Computed values

| formula | space group | case | theory | remark | result |
|---|---|---|---|---|---|
| Cd₂ZnMg₉O₁₂ | C2/m | - | DFT-PBE | - | heat of formation -2.3 eV per atom |
| WMoTa₂Se₈ | Imm2 | - | PBE+D3(BJ) | - | heat of formation -0.7 eV per atom |
| Hg₂Cs | Fd3̄m | Rb at the Cs position (Rb_Cs), 1 in 8 | DFT-r2SCAN | doubtful | substitutional energy 0.0 eV |
| HfZrGeSi3N8 | Pm | - | HSE06@PBE | - | calculated energy band gap 3.6 eV |